DFT results

When ScSb (P63/mmc) (element: Sc) is calculated with PBEsol, harmonic, the root-mean-square displacement of Sc along one axis at 298 K by PBEsol is 0.088 Å.